Calculated properties

## ThCr4C4 (space group I4/m, tetragonal)
r²SCAN results
formation enthalpy: -0.1 eV atom⁻¹